Q: What does PBEsol give for Mo/Au(111) (single adatom, 3% biaxial tensile strain) (remark: not checked against measurements; the adatom is only metastable, as it can enter the surface; the adatom is metastable, as it's lower once it enters or rearranges the surface; functionals disagree on its spin)?
A: The hopping diffusion barrier in the easiest direction is 0.115 eV and the barrier for exchange with a surface atom is 0.208 eV.